{"formula": "ordered Al0.5Ga0.5Sb", "sg": "P-4m2, tetragonal", "xc": "DFT-LDA", "energy of mixing from GaSb and AlSb in the F-43m structure [meV/atom]": 3.572}